Calculated properties

Compound & Symmetry & Method & Volume [A^3/atom] \\
\hline
RuAlLa$_2$O$_6$ & P4/mmm & PET-OMat-S (machine-learned potential) & 11.8 \\
ordered Ge$_{0.5}$Si$_{0.5}$C & P3m1 & PBE & 11.3 \\